DFT results

Formula & Case & Method & Remark & Bond length averaged over the stretching bonds [Å] & Interatomic force constant along the bond axis, from the Cartesian Hessian [eV/Å²] & Participation of the named motion in the band [%] \\
\hline
(101) facet of SiO$_{2}$ (α-cristobalite) terminated by NH$_{2}$ at an areal density of 4.9 nm⁻² & band of the Si-N stretch of NH bonded to Hf and Si (mixed with the motion of the slab's own bonds; bend of NH bonded to Hf and Si; one mode per cell) at the reacting site after the step N-H* + Hf(NEtMe)4 → N-Hf(NEtMe)3* + HNEtMe, in-plane cell area of 1.6 nm² & r2SCAN+rVV10 & one of several forms of this termination; the product may have lower forms & 1.690 & 22.1 & 39 \\